Calculated properties

C6H6BNO4 in P21/c by r2SCAN+rVV10 → mean Bader basin volume (C) 10.9 Å³, mean Bader basin volume (H) 4.6 Å³, mean Bader basin volume (B) 1.9 Å³, mean Bader basin volume (O) 17.1 Å³, mean Bader basin volume (N) 7.3 Å³
Li₃PaTi₂Te₆ in C2/m by r2SCAN+rVV10 → mean Bader basin volume (Li) 4.1 Å³, mean Bader basin volume (Pa) 22.2 Å³, mean Bader basin volume (Ti) 12.8 Å³, mean Bader basin volume (Te) 40.8 Å³
BaAcGa₃O₇ in Cmm2 by r²SCAN → mean Bader basin volume (Ba) 24.1 Å³, mean Bader basin volume (Ga) 9.1 Å³, mean Bader basin volume (Ac) 22.2 Å³, mean Bader basin volume (O) 16.0 Å³
Rb3LaF7 in Cm by r²SCAN → mean Bader basin volume (Rb) 26.3 Å³, mean Bader basin volume (La) 18.9 Å³, mean Bader basin volume (F) 17.7 Å³
C₁₂H₂₆Br₂CaN₆O₈ in P1̄ by r2SCAN+rVV10 → mean Bader basin volume (Ca) 12.0 Å³, mean Bader basin volume (C) 8.0 Å³, mean Bader basin volume (O) 17.9 Å³, mean Bader basin volume (N) 14.9 Å³, mean Bader basin volume (H) 4.0 Å³, mean Bader basin volume (Br) 42.5 Å³
MgO in P6₃/mmc by r²SCAN → mean Bader basin volume (Mg) 4.5 Å³, mean Bader basin volume (O) 14.2 Å³
La₂RhAg in R3̄m by r²SCAN → mean Bader basin volume (La) 24.5 Å³, mean Bader basin volume (Rh) 30.4 Å³, mean Bader basin volume (Ag) 35.0 Å³
Cs5FeO4 in P21/c by r2SCAN+U+rVV10 → mean Bader basin volume (Cs) 35.0 Å³, mean Bader basin volume (Fe) 9.8 Å³, mean Bader basin volume (O) 17.7 Å³
MnNi₂P in Pnma by r²SCAN → mean Bader basin volume (Mn) 10.8 Å³, mean Bader basin volume (Ni) 11.3 Å³, mean Bader basin volume (P) 13.5 Å³
Li₂PbMgO₄ in I4̄m2 by r²SCAN → mean Bader basin volume (Li) 3.2 Å³, mean Bader basin volume (Pb) 13.1 Å³, mean Bader basin volume (Mg) 4.7 Å³, mean Bader basin volume (O) 14.8 Å³
Zn₂Al in P3̄m1 by r²SCAN → mean Bader basin volume (Zn) 15.5 Å³, mean Bader basin volume (Al) 13.8 Å³
ScZr2Se in Cmcm by r²SCAN → mean Bader basin volume (Sc) 13.3 Å³, mean Bader basin volume (Zr) 23.2 Å³, mean Bader basin volume (Se) 24.5 Å³
Cs₃NaNp₂O₉ in P3̄m1 by r²SCAN → mean Bader basin volume (Cs) 30.3 Å³, mean Bader basin volume (Na) 9.7 Å³, mean Bader basin volume (Np) 13.5 Å³, mean Bader basin volume (O) 15.2 Å³
Sr₆Ga₃O in Cmc2₁ by r²SCAN → mean Bader basin volume (Sr) 26.0 Å³, mean Bader basin volume (Ga) 57.4 Å³, mean Bader basin volume (O) 21.1 Å³
Ni₄AuGa in C2/m by r²SCAN → mean Bader basin volume (Ni) 11.1 Å³, mean Bader basin volume (Au) 17.2 Å³, mean Bader basin volume (Ga) 11.1 Å³
La₈SiAs₅ in I4̄ by r2SCAN+rVV10 → mean Bader basin volume (La) 24.2 Å³, mean Bader basin volume (Si) 33.0 Å³, mean Bader basin volume (As) 32.6 Å³
Sc6Ge2PTe3 in C2/m by r²SCAN → mean Bader basin volume (Sc) 11.8 Å³, mean Bader basin volume (Ge) 31.8 Å³, mean Bader basin volume (P) 29.9 Å³, mean Bader basin volume (Te) 36.8 Å³
Co₃Ni₂Rh in Fddd by r²SCAN → mean Bader basin volume (Co) 10.5 Å³, mean Bader basin volume (Ni) 10.9 Å³, mean Bader basin volume (Rh) 14.7 Å³
β-Mn-type Mo₃Re₂C by r²SCAN → mean Bader basin volume (Mo) 13.0 Å³, mean Bader basin volume (Re) 16.9 Å³, mean Bader basin volume (C) 9.4 Å³
CoPd₄Ag in P4/mmm by r²SCAN → mean Bader basin volume (Co) 10.7 Å³, mean Bader basin volume (Pd) 15.6 Å³, mean Bader basin volume (Ag) 15.3 Å³
CsAcS2 in R-3m by r2SCAN+rVV10 → mean Bader basin volume (Cs) 39.1 Å³, mean Bader basin volume (Ac) 25.5 Å³, mean Bader basin volume (S) 36.9 Å³
CuTaO₃ in Pnma by r²SCAN → mean Bader basin volume (Cu) 11.8 Å³, mean Bader basin volume (Ta) 9.1 Å³, mean Bader basin volume (O) 11.7 Å³
Tl₂MnI₂Br₄ in C2/m by r2SCAN+U+rVV10 → mean Bader basin volume (Tl) 32.8 Å³, mean Bader basin volume (Mn) 11.0 Å³, mean Bader basin volume (I) 40.5 Å³, mean Bader basin volume (Br) 32.5 Å³
AgZnAl in P3m1 by r²SCAN → mean Bader basin volume (Ag) 18.5 Å³, mean Bader basin volume (Zn) 15.9 Å³, mean Bader basin volume (Al) 13.1 Å³